Calculated properties

hybrid DFT (HSE06) run on (NF3)(BrF5) (P2_1/m, No. 11) finished: calculated least direct gap = 4.55 eV